We ran transition-state theory on rev-vdW-DF2//r²SCAN+rVV10 (no better than guessing on published processes) on the initial uptake of tricarbonyl(1,3-cyclohexadiene)ruthenium after the inhibitor (dimethylamino)trimethylsilane (100 Pa; a full layer wherever it stays) on bare TiN(100) vs. amorphous SiO₂ (4.1 OH nm⁻²) (at 10 Pa precursor) (remark: this method missed its lab check on sticking probabilities; first steps on ideal surfaces, not a film's selectivity; one patch of a glass that a learned potential made; the limits are for a further step that takes 1 s or no time; the slab has a lower form; this approach missed its lab check on selectivity; uptake on SiO2 is rough; uptake on TiN(100) may be too high) and found that its lower limit of log10 of the uptake rate on TiN(100) over that on SiO2 (150 °C) is 20.1, its lower limit of log10 of the uptake rate on TiN(100) over that on SiO2 (250 °C) is 16.0, its upper limit of log10 of the uptake rate on TiN(100) over that on SiO2 (150 °C) is 56.3 and its upper limit of log10 of the uptake rate on TiN(100) over that on SiO2 (250 °C) is 45.3.